Relaxed structures from a DFT study of these cases:
- an N vacancy with added O near the interface of Si3N4 on Si(001)
- an N vacancy near the interface of Si3N4 on Si(001)

They can include metastable forms and reference structures, such as a clean host or a free molecule. Learned potentials proposed many of the starting structures, and made any amorphous part.

A periodic cell (H18N71OSi163, net moment 1 μB), relaxed in r2SCAN:
253
Lattice="11.5491 0 0 0 11.5491 0 0.5542 0.4135 28.1478" pbc="T T T"
N 6.852 3.514 0.024
N 11.385 5.046 0.077
Si 6.578 8.918 0.065
H 0.074 6.016 0.248
N 6.596 10.598 0.189
N 4.023 3.959 0.473
N 4.162 0.166 0.611
Si 9.735 0.443 0.828
Si 9.916 4.553 0.969
Si 9.726 8.448 0.975
Si 2.464 3.475 1.153
Si 5.631 3.788 1.209
Si 2.813 7.72 1.333
Si 2.545 11.505 1.265
Si 5.653 11.38 1.45
Si 5.209 7.815 1.558
Si 9.978 2.367 2.221
Si 2.115 5.664 2.35
Si 9.765 6.376 2.379
Si 5.882 5.79 2.514
Si 9.633 10.185 2.492
Si 5.991 1.906 2.576
Si 2.158 9.624 2.593
Si 2.272 1.809 2.708
Si 5.717 9.647 2.958
Si 8.038 2.157 3.719
Si 0.177 6.047 3.706
Si 0.206 2.146 3.793
Si 7.87 6.041 3.774
Si 0.095 9.87 3.779
Si 3.961 5.761 3.889
Si 7.828 9.834 3.964
Si 4.149 1.925 4.058
Si 3.835 9.721 4.235
Si 0.184 4.103 5.115
Si 7.93 4.07 5.116
Si 0.163 7.915 5.148
Si 0.164 0.218 5.194
Si 7.894 0.265 5.223
Si 7.854 7.873 5.248
Si 4.046 3.919 5.304
Si 3.946 7.685 5.324
Si 4.004 0.116 5.494
Si 9.827 4.053 6.516
Si 9.808 0.175 6.599
Si 2.064 4.025 6.564
Si 6.021 4.027 6.558
Si 2.019 7.836 6.614
Si 5.929 7.83 6.599
Si 9.808 7.85 6.558
Si 2.012 0.197 6.686
Si 6.013 0.182 6.682
Si 9.812 2.147 7.914
Si 9.813 5.941 7.937
Si 9.806 9.764 7.947
Si 2.038 2.148 7.983
Si 5.977 2.143 7.976
Si 2.055 5.924 7.958
Si 5.969 5.926 7.957
Si 2.069 9.761 7.967
Si 5.972 9.751 7.969
Si 7.909 2.149 9.311
Si 11.687 2.148 9.344
Si 4.008 2.152 9.289
Si 7.888 5.946 9.308
Si 11.715 5.927 9.331
Si 4.009 5.954 9.28
Si 7.884 9.736 9.332
Si 11.719 9.74 9.341
Si 4.019 9.771 9.298
Si 4.017 0.182 10.585
Si 7.892 0.181 10.591
Si 11.72 0.169 10.611
Si 3.999 4.069 10.673
Si 7.882 4.066 10.708
Si 11.72 4.06 10.733
Si 4.016 7.844 10.689
Si 7.874 7.817 10.732
Si 11.732 7.814 10.734
Si 2.104 0.204 11.946
Si 5.951 0.22 11.909
Si 9.804 11.666 11.946
Si 5.915 4.087 12.032
Si 2.113 4.082 12.089
Si 9.803 4.075 12.077
Si 2.121 7.831 12.111
Si 5.918 7.829 12.088
Si 9.804 7.782 12.09
Si 9.823 2.057 13.234
Si 2.149 2.104 13.338
Si 5.885 2.126 13.294
Si 9.804 9.755 13.334
Si 2.078 9.856 13.318
Si 5.979 9.869 13.264
Si 5.882 5.916 13.548
Si 2.143 5.934 13.593
Si 9.809 5.923 13.577
Si 7.872 2.015 14.482
Si 11.731 2.031 14.578
Si 4.05 10.028 14.56
Si 7.873 9.726 14.653
Si 11.71 9.787 14.699
Si 4.029 2.195 14.77
Si 7.818 5.851 14.897
Si 11.764 5.934 14.978
Si 4.028 5.931 15.105
Si 7.879 11.717 15.872
Si 7.897 3.738 16.019
Si 4.115 8.23 15.965
Si 11.654 11.735 16.004
Si 4.025 0.289 16.113
Si 11.715 3.799 16.083
Si 7.773 7.863 16.137
Si 11.836 7.992 16.234
Si 4 3.809 16.549
H 9.603 9.795 17.127
Si 9.692 0.683 17.259
Si 9.796 3.155 17.271
Si 9.74 8.307 17.302
Si 6.069 11.707 17.333
Si 2.001 0.26 17.39
Si 5.91 8.548 17.444
Si 2.349 8.713 17.382
Si 6.209 3.214 17.563
Si 1.804 3.324 17.715
N 6.112 10.152 18.141
N 2.116 10.274 18.254
N 6.368 1.54 18.389
N 1.629 1.66 18.468
N 2.755 7.484 18.544
N 6.682 4.408 18.814
N 5.642 7.44 18.752
H 6.863 10.118 18.843
N 9.785 3.995 18.867
N 1.311 4.541 18.918
H 6.417 6.81 18.932
H 11.575 7.234 18.909
N 3.97 5.159 19.345
Si 4.163 6.883 19.392
N 11.15 9.899 19.432
Si 9.942 11.163 19.374
Si 1.348 7.382 19.546
Si 8.198 4.12 19.638
Si 9.836 8.726 19.61
Si 11.315 4.256 19.748
Si 1.261 10.174 19.795
Si 0.787 1.383 20.037
Si 5.345 4.346 19.968
Si 6.323 1.742 20.144
O 4.976 2.759 20.131
N 8.766 10.094 20.102
N 10.675 0.877 20.205
Si 2.448 4.922 20.226
H 10.06 1.66 20.394
N 7.675 2.715 20.603
N 0.489 2.937 20.642
N 1.657 8.766 20.568
N 1.733 6.357 20.805
N 1.604 11.564 20.805
H 6.174 8.853 20.922
H 4.013 10.231 20.888
N 9.302 7.786 20.987
N 8.373 5.088 21.07
N 4.163 7.153 21.177
N 10.937 5.074 21.261
N 5.919 0.715 21.504
N 5.736 4.995 21.517
H 6.555 5.595 21.518
Si 2.594 7.725 21.533
Si 8.368 9.261 21.595
Si 9.593 6.17 21.676
N 6.639 9.335 21.692
N 3.074 4.367 21.755
N 4.009 10.418 21.892
Si 11.23 3.484 22.031
Si 8.249 3.617 21.974
Si 4.298 5.649 22.156
Si 2.676 11.499 22.226
N 9.74 2.778 22.33
Si 5.706 10.665 22.286
N 3.203 1.59 22.364
Si 4.931 1.92 22.383
H 11.611 8.759 22.48
Si 2.518 3.11 22.812
H 11.043 11.546 22.819
N 11.321 7.97 23.047
N 2.428 8.081 23.117
N 0.821 3.039 23.196
N 8.98 9.553 23.234
N 9.287 6.427 23.412
N 7.972 3.825 23.69
Si 9.83 8.091 23.826
N 2.115 10.85 23.809
N 10.907 11.523 23.829
N 8.226 0.944 23.898
Si 9.09 2.425 23.876
N 4.248 5.903 23.868
Si 1.121 7.428 23.93
N 5.431 1.931 24.035
N 6.092 10.812 24.008
N 1.378 5.783 24.067
H 4.465 7.948 24.182
Si 9.246 11.086 24.205
Si 2.682 9.253 24.314
N 3.092 3.512 24.369
H 0.615 5.268 24.498
Si 8.387 5.337 24.471
Si 6.621 0.836 24.557
Si 2.841 5.191 24.726
N 4.316 8.817 24.685
Si 11.994 2.749 24.825
Si 0.819 11.543 24.788
N 7.036 6.302 24.884
N 10.28 2.538 25.027
Si 5.49 5.638 25.015
Si 4.447 2.789 25.159
N 1.418 8.431 25.325
Si 5.569 9.762 25.283
N 1.292 1.496 25.552
N 10.111 8.393 25.551
N 5.225 4.154 25.821
N 11.947 4.094 25.887
N 8.829 10.828 25.884
N 9.106 4.888 26
Si 10.305 3.731 26.225
N 11.913 10.709 26.159
N 6.599 0.963 26.284
N 6.993 8.836 26.289
Si 11.678 9.031 26.263
N 3.914 1.746 26.412
Si 6.763 7.076 26.441
Si 8.831 9.209 26.362
N 2.807 5.343 26.472
N 4.745 10.571 26.516
N 5.178 6.542 26.555
Si 5.028 0.613 27.044
Si 2.283 1.724 26.983
H 4.026 10.021 26.97
Si 4.429 5.092 27.08
Si 8.027 11.906 27.097
Si 1.405 4.591 27.15
H 10.245 3.242 27.6
Si 8.573 5.068 27.672
N 7.772 6.564 27.689
Si 12.003 11.061 27.842
N 9.057 1.319 27.936
N 2.026 3.202 27.955
N 11.611 9.232 28.033
N 2.03 11.882 28.026
H 7.75 2.96 28.128
H 8.376 7.287 28.072
H 2.989 8.322 28.05
N 8.856 8.963 28.068

A periodic cell (H18N71OSi163, charge +1), relaxed in r2SCAN:
253
Lattice="11.5491 0 0 0 11.5491 0 0.5542 0.4135 28.1478" pbc="T T T"
N 6.876 3.528 0.022
N 11.421 5.047 0.056
Si 6.571 8.948 0.059
N 6.567 10.636 0.128
H 0.13 6.006 0.256
N 4.052 3.948 0.445
N 4.165 0.223 0.568
Si 9.721 0.466 0.807
Si 9.948 4.562 0.955
Si 9.722 8.474 0.983
Si 2.491 3.477 1.131
Si 5.652 3.802 1.205
Si 2.555 11.53 1.236
Si 2.816 7.731 1.323
Si 5.651 11.416 1.416
Si 5.212 7.829 1.548
Si 9.979 2.379 2.215
Si 2.13 5.669 2.339
Si 9.777 6.385 2.366
Si 5.892 5.804 2.508
Si 9.63 10.212 2.49
Si 5.997 1.922 2.575
Si 2.163 9.644 2.571
Si 2.275 1.82 2.695
Si 5.717 9.677 2.931
Si 8.041 2.165 3.722
Si 0.187 6.051 3.698
Si 0.209 2.149 3.787
Si 7.881 6.045 3.768
Si 0.1 9.883 3.768
Si 3.969 5.767 3.884
Si 7.824 9.848 3.957
Si 4.148 1.932 4.053
Si 3.837 9.732 4.218
Si 0.183 4.106 5.112
Si 7.931 4.077 5.12
Si 0.166 7.922 5.139
Si 0.166 0.223 5.193
Si 7.893 0.272 5.226
Si 7.855 7.882 5.239
Si 4.044 3.925 5.303
Si 3.947 7.695 5.315
Si 4.003 0.121 5.489
Si 9.829 4.052 6.522
Si 9.809 0.176 6.6
Si 2.06 4.026 6.568
Si 6.018 4.028 6.56
Si 2.019 7.838 6.611
Si 5.929 7.831 6.594
Si 9.81 7.853 6.553
Si 2.011 0.197 6.689
Si 6.009 0.183 6.681
Si 9.81 2.142 7.923
Si 9.81 5.943 7.94
Si 9.804 9.763 7.95
Si 2.034 2.145 7.99
Si 5.971 2.142 7.979
Si 2.047 5.926 7.964
Si 5.963 5.927 7.958
Si 5.968 9.749 7.967
Si 2.064 9.758 7.971
Si 4.003 2.145 9.296
Si 7.901 2.142 9.315
Si 4.003 5.949 9.287
Si 7.881 5.941 9.311
Si 11.705 5.923 9.348
Si 7.878 9.73 9.334
Si 4.016 9.764 9.3
Si 11.684 2.134 9.36
Si 11.714 9.733 9.351
Si 4.013 0.171 10.592
Si 7.881 0.172 10.597
Si 11.719 11.702 10.637
Si 11.707 4.047 10.749
Si 3.99 4.061 10.68
Si 7.87 4.058 10.713
Si 4.009 7.839 10.698
Si 7.863 7.811 10.736
Si 11.715 7.812 10.755
Si 5.942 0.205 11.921
Si 2.113 0.18 11.97
Si 5.904 4.073 12.043
Si 9.786 11.652 11.958
Si 2.106 4.064 12.101
Si 9.782 4.055 12.093
Si 2.113 7.824 12.122
Si 5.911 7.819 12.1
Si 9.778 7.778 12.115
Si 9.801 2.034 13.256
Si 5.881 2.11 13.307
Si 5.97 9.855 13.284
Si 2.152 2.083 13.356
Si 2.082 9.833 13.357
Si 9.76 9.753 13.365
Si 2.126 5.924 13.595
Si 5.871 5.903 13.558
Si 9.784 5.905 13.591
Si 7.851 1.974 14.517
Si 11.724 2.011 14.577
Si 4.065 9.981 14.612
Si 7.828 9.726 14.715
Si 11.682 9.789 14.698
Si 4.037 2.164 14.796
Si 7.795 5.806 14.923
Si 11.747 5.923 14.977
Si 4.009 5.91 15.106
Si 4.092 8.177 16.038
Si 7.808 11.712 15.97
Si 11.622 11.727 16.018
Si 4.003 0.257 16.147
Si 7.875 3.69 16.055
Si 11.73 3.786 16.07
Si 7.755 7.819 16.164
Si 11.781 7.99 16.218
Si 3.999 3.809 16.545
H 9.558 9.801 17.121
Si 9.666 0.685 17.288
Si 9.823 3.148 17.263
Si 9.705 8.318 17.315
Si 1.97 0.256 17.396
Si 2.253 8.75 17.354
Si 5.921 8.463 17.517
Si 5.985 11.687 17.457
Si 6.162 3.216 17.616
Si 1.829 3.309 17.7
N 6.069 10.079 18.237
N 2.068 10.278 18.274
N 6.179 1.597 18.52
N 1.643 1.656 18.47
N 2.623 7.55 18.542
N 9.881 4.009 18.849
N 6.819 4.455 18.765
N 1.4 4.535 18.909
H 11.474 7.169 18.946
H 6.817 10.072 18.944
N 5.67 7.342 19.007
N 4.044 5.32 19.318
N 11.101 9.913 19.421
Si 9.909 11.187 19.407
Si 3.972 7.049 19.456
Si 8.311 4.098 19.62
Si 1.245 7.372 19.571
Si 9.799 8.743 19.614
Si 11.397 4.264 19.741
Si 5.714 5.348 19.675
H 6.074 7.884 19.785
Si 1.205 10.171 19.809
Si 0.803 1.382 20.036
N 10.688 0.896 20.206
Si 2.548 4.921 20.196
N 8.737 10.113 20.158
Si 6.414 1.761 20.255
H 10.078 1.687 20.38
N 7.844 2.668 20.545
N 0.551 2.941 20.637
N 1.512 8.747 20.61
N 1.759 6.335 20.775
N 1.591 11.549 20.815
O 5.231 2.733 20.913
H 4.016 10.243 20.87
N 9.311 7.774 20.986
N 8.449 5.057 21.058
N 4.072 7.296 21.205
N 10.993 5.077 21.256
N 5.842 5.432 21.365
N 6.047 0.552 21.493
Si 2.481 7.743 21.575
Si 8.369 9.22 21.615
N 3.164 4.396 21.73
Si 9.647 6.167 21.678
N 6.622 9.208 21.66
H 6.753 5.51 21.783
Si 8.37 3.58 21.943
N 4.005 10.409 21.878
Si 11.291 3.491 22.023
H 6.165 8.352 21.975
Si 4.334 5.74 22.114
Si 4.939 1.753 22.206
Si 2.67 11.483 22.228
N 3.219 1.584 22.318
N 9.827 2.753 22.341
Si 5.72 10.575 22.265
H 11.617 8.787 22.561
Si 2.56 3.131 22.771
H 11.047 11.554 22.798
N 11.327 7.962 23.075
N 0.875 3.055 23.183
N 2.404 8.089 23.157
N 8.986 9.524 23.245
N 9.319 6.41 23.406
N 8.017 3.81 23.643
N 8.248 0.934 23.849
N 5.48 2.013 23.833
N 4.309 5.916 23.831
N 2.121 10.851 23.811
N 10.914 11.511 23.808
Si 9.132 2.402 23.869
Si 9.837 8.076 23.852
Si 1.115 7.429 23.988
N 6.064 10.811 23.991
N 1.407 5.787 24.062
Si 9.254 11.072 24.189
N 3.138 3.531 24.315
H 4.439 7.908 24.253
Si 2.681 9.26 24.344
Si 6.621 0.857 24.456
H 0.668 5.247 24.51
Si 8.423 5.314 24.461
Si 2.886 5.199 24.693
N 4.319 8.818 24.689
Si 12.026 2.757 24.807
Si 0.817 11.548 24.779
N 7.081 6.302 24.858
N 10.314 2.523 25.023
Si 5.539 5.634 24.994
Si 4.493 2.791 25.062
Si 5.574 9.767 25.289
N 1.422 8.439 25.368
N 1.318 1.499 25.518
N 10.111 8.394 25.57
N 5.271 4.138 25.769
N 11.971 4.1 25.867
N 8.828 10.836 25.861
N 9.124 4.857 25.989
N 6.596 0.997 26.191
Si 10.336 3.714 26.225
N 11.9 10.728 26.153
N 3.942 1.739 26.308
N 6.997 8.84 26.273
Si 11.672 9.05 26.288
N 2.851 5.334 26.435
Si 6.796 7.078 26.425
Si 8.83 9.224 26.365
N 5.218 6.52 26.529
N 4.751 10.582 26.51
Si 2.321 1.729 26.935
Si 5.047 0.634 26.999
Si 4.469 5.064 27.047
H 4.063 10.032 27.007
Si 8.018 11.935 27.043
Si 1.442 4.594 27.125
H 10.308 3.234 27.603
Si 8.602 5.072 27.665
N 7.817 6.576 27.663
Si 12.006 11.095 27.835
N 9.049 1.335 27.899
N 2.073 3.202 27.915
H 2.996 8.324 28.037
N 11.608 9.266 28.044
N 2.047 11.9 27.99
H 7.772 2.973 28.125
H 8.395 7.304 28.073
N 8.849 8.998 28.072

A periodic cell (H18N71OSi163, net moment 1 μB), relaxed in r2SCAN:
253
Lattice="11.5491 0 0 0 11.5491 0 0.5542 0.4135 28.1478" pbc="T T T"
N 6.864 3.512 0.031
N 11.402 5.03 0.082
Si 6.587 8.923 0.069
N 6.595 10.608 0.177
H 0.096 5.998 0.254
N 4.036 3.95 0.47
N 4.169 0.194 0.599
Si 9.745 0.444 0.826
Si 9.93 4.546 0.976
Si 9.739 8.451 0.979
Si 2.477 3.466 1.149
Si 5.641 3.79 1.214
Si 2.819 7.722 1.333
Si 2.555 11.512 1.254
Si 5.657 11.392 1.442
Si 5.215 7.821 1.561
Si 9.983 2.365 2.226
Si 2.123 5.662 2.348
Si 9.775 6.376 2.379
Si 5.887 5.795 2.516
Si 9.641 10.189 2.493
Si 5.995 1.91 2.581
Si 2.164 9.63 2.586
Si 2.273 1.807 2.707
Si 5.717 9.658 2.954
Si 8.04 2.159 3.725
Si 0.185 6.049 3.707
Si 0.209 2.147 3.797
Si 7.876 6.044 3.774
Si 0.102 9.876 3.778
Si 3.965 5.764 3.891
Si 7.83 9.84 3.961
Si 4.149 1.927 4.059
Si 3.836 9.727 4.233
Si 0.183 4.106 5.117
Si 7.929 4.074 5.118
Si 0.164 7.919 5.148
Si 0.164 0.221 5.198
Si 7.893 0.267 5.226
Si 7.852 7.879 5.246
Si 4.044 3.923 5.305
Si 3.944 7.691 5.323
Si 4.001 0.12 5.497
Si 9.825 4.057 6.519
Si 9.806 0.179 6.601
Si 2.061 4.029 6.567
Si 6.018 4.03 6.56
Si 2.017 7.841 6.616
Si 5.926 7.835 6.599
Si 9.806 7.855 6.557
Si 2.01 0.201 6.691
Si 6.01 0.185 6.684
Si 9.805 2.151 7.916
Si 9.806 5.947 7.938
Si 9.799 9.767 7.949
Si 5.97 2.146 7.979
Si 2.032 2.152 7.987
Si 2.048 5.929 7.961
Si 5.961 5.93 7.959
Si 2.062 9.765 7.972
Si 5.965 9.754 7.971
Si 4 2.156 9.293
Si 7.901 2.152 9.314
Si 11.678 2.153 9.347
Si 7.879 5.949 9.31
Si 11.705 5.932 9.335
Si 4.001 5.957 9.284
Si 7.876 9.739 9.335
Si 11.71 9.745 9.345
Si 4.011 9.775 9.302
Si 4.005 0.186 10.591
Si 7.88 0.184 10.596
Si 11.707 0.175 10.617
Si 3.987 4.073 10.677
Si 7.87 4.069 10.711
Si 11.706 4.064 10.738
Si 4.003 7.848 10.694
Si 7.862 7.821 10.735
Si 11.719 7.82 10.738
Si 5.938 0.225 11.914
Si 2.09 0.208 11.951
Si 5.902 4.09 12.036
Si 9.79 11.672 11.953
Si 2.099 4.085 12.093
Si 9.787 4.078 12.082
Si 2.106 7.836 12.115
Si 5.905 7.833 12.092
Si 9.789 7.788 12.096
Si 9.8 2.061 13.246
Si 2.13 2.108 13.345
Si 5.868 2.13 13.301
Si 9.784 9.761 13.341
Si 2.057 9.86 13.323
Si 5.961 9.874 13.269
Si 2.125 5.938 13.596
Si 5.866 5.919 13.55
Si 9.792 5.927 13.581
Si 7.849 2.024 14.499
Si 11.71 2.03 14.586
Si 4.029 10.032 14.562
Si 7.851 9.739 14.661
Si 11.689 9.784 14.707
Si 4.01 2.2 14.778
Si 7.801 5.861 14.9
Si 11.745 5.932 14.982
Si 4.01 5.937 15.106
Si 7.843 11.726 15.891
Si 7.875 3.753 16.033
Si 4.098 8.234 15.965
Si 11.623 11.732 16.011
Si 3.997 0.291 16.116
Si 11.697 3.798 16.091
Si 7.752 7.874 16.138
Si 11.812 7.985 16.241
Si 3.983 3.82 16.552
H 9.584 9.792 17.136
Si 9.661 0.682 17.272
Si 9.776 3.157 17.279
Si 9.714 8.304 17.312
Si 5.889 8.557 17.448
Si 2.329 8.694 17.384
Si 6.028 11.723 17.354
Si 1.972 11.797 17.39
Si 6.182 3.239 17.576
Si 1.79 3.318 17.719
N 6.069 10.161 18.156
N 2.082 10.257 18.25
N 6.302 1.579 18.397
N 1.606 1.65 18.469
N 2.744 7.463 18.547
N 5.633 7.419 18.734
H 6.383 6.741 18.839
N 9.776 3.999 18.875
N 6.662 4.401 18.855
N 1.312 4.535 18.926
H 11.563 7.194 18.906
H 6.793 10.124 18.885
N 3.984 5.135 19.371
Si 4.159 6.864 19.388
N 11.103 9.891 19.435
Si 9.896 11.157 19.391
Si 1.333 7.352 19.546
Si 9.792 8.72 19.623
Si 8.193 4.115 19.658
Si 11.309 4.255 19.752
Si 1.216 10.151 19.781
Si 0.753 1.374 20.031
Si 5.349 4.331 20.042
N 8.723 10.084 20.125
N 10.639 0.878 20.206
Si 6.325 1.744 20.162
Si 2.454 4.909 20.236
O 5.008 2.759 20.321
H 10.025 1.663 20.392
N 7.69 2.706 20.621
N 0.48 2.929 20.642
N 1.617 8.745 20.561
N 1.737 6.343 20.812
H 3.96 10.098 20.801
N 1.552 11.54 20.789
N 9.283 7.779 21.003
H 6.131 8.754 21.015
N 8.374 5.084 21.087
N 4.16 7.153 21.171
N 10.938 5.074 21.265
N 5.96 0.618 21.422
Si 2.588 7.729 21.525
N 5.745 5 21.582
H 6.55 5.619 21.57
Si 8.329 9.244 21.62
Si 9.591 6.167 21.687
N 3.089 4.363 21.765
N 6.602 9.273 21.756
N 3.947 10.33 21.795
Si 11.235 3.486 22.034
Si 8.259 3.613 21.989
Si 4.294 5.665 22.173
Si 2.631 11.433 22.183
N 3.148 1.564 22.324
N 9.752 2.779 22.343
Si 5.637 10.618 22.313
Si 4.823 1.324 22.544
H 11.611 8.748 22.473
Si 2.524 3.109 22.801
H 11.039 11.54 22.812
N 11.323 7.967 23.051
N 2.432 8.069 23.116
N 0.83 3.043 23.195
N 8.98 9.546 23.244
N 9.296 6.422 23.425
N 7.989 3.821 23.707
Si 9.834 8.088 23.832
N 2.11 10.826 23.788
N 10.911 11.516 23.824
N 8.246 0.945 23.895
Si 9.107 2.425 23.885
N 4.246 5.919 23.884
Si 1.123 7.421 23.93
N 5.495 2.012 23.952
N 6.149 10.788 24.045
N 1.38 5.776 24.07
H 4.481 7.952 24.185
Si 9.249 11.076 24.204
Si 2.69 9.239 24.313
N 3.11 3.509 24.352
Si 6.649 0.842 24.547
H 0.618 5.26 24.499
Si 8.4 5.333 24.484
Si 2.846 5.188 24.725
N 4.332 8.829 24.675
Si 12.004 2.743 24.822
Si 0.825 11.534 24.774
N 7.051 6.302 24.898
N 10.293 2.527 25.039
Si 5.499 5.649 25.018
Si 4.475 2.805 25.124
N 1.428 8.421 25.327
Si 5.593 9.754 25.305
N 1.311 1.486 25.531
N 10.119 8.392 25.558
N 5.243 4.157 25.814
N 11.963 4.083 25.888
N 8.838 10.828 25.888
N 9.123 4.883 26.013
Si 10.322 3.724 26.234
N 11.926 10.705 26.152
N 6.61 0.989 26.271
N 7.005 8.827 26.31
Si 11.688 9.028 26.264
N 3.937 1.734 26.358
Si 8.842 9.209 26.37
N 2.82 5.333 26.47
Si 6.777 7.068 26.458
N 4.764 10.568 26.531
N 5.189 6.54 26.566
Si 5.045 0.619 27.032
Si 2.308 1.716 26.955
H 4.045 10.027 26.994
Si 1.422 4.578 27.15
Si 4.441 5.085 27.079
Si 8.037 11.912 27.09
H 10.273 3.24 27.611
Si 8.589 5.063 27.684
N 7.789 6.559 27.705
Si 12.018 11.063 27.833
N 9.066 1.321 27.935
N 2.054 3.187 27.941
H 2.996 8.322 28.049
N 11.622 9.237 28.032
N 2.05 11.88 28.006
H 7.759 2.958 28.134
H 8.389 7.286 28.088
N 8.866 8.969 28.077
